{"compound": "single Al self-adatom on Al(111) under 1.5% biaxial tension", "method": "GGA-PBEsol", "remark": "not checked against measurements", "lowest-barrier direction's hop activation energy [eV]": 0.039}